r2SCAN predicts that an O atom (bonded to 3 In; 3.00 Å from the defect) at interstitial H (charge +1; as a hydroxyl; nearest metals Zn at 2.4 Å, Zn at 2.5 Å, In at 2.6 Å, Ga at 2.9 Å and In at 3.0 Å) in InGaZnO$_{4}$ (amorphous, quench rate = 3 K/ps) (remark: such values missed their lab check; a learned potential made the glass; includes a lasting rearrangement of the glass; the sign means little, as η is near 1) has a quadrupole coupling C_Q of ¹⁷O of 3.31 MHz and a field-gradient asymmetry η of 0.93.